non-crystalline La2O3-TiO2-Y2O3 (molar ratio 60.5:31.9:7.6)
functional: r2SCAN
remark: a learned potential made the glass
static dielectric constant: 24.4

non-crystalline Zr0.8Al0.2O0.87N0.69
functional: r2SCAN
remark: a learned potential made the glass
static dielectric constant: 26.3

amorphous La47Si38Hf15 oxynitride with 9% N
functional: r2SCAN
remark: a learned potential made the glass
static dielectric constant: 15.2

non-crystalline Al2O3-TiO2-HfO2-SiO2 (molar ratio 30.7:39.2:19.6:10.5)
functional: r2SCAN
remark: a learned potential made the glass
static dielectric constant: 13.8